Q: What does r2SCAN meta-GGA give for BeNi<sub>2</sub>Si<sub>2</sub> (space group P-3m1, no. 164)?
A: The computed band gap is 0.00 eV.

Q: What does r²SCAN+rVV10 give for NbLaSe<sub>4</sub> (space group P-1, no. 2)?
A: The computed band gap is 0.00 eV.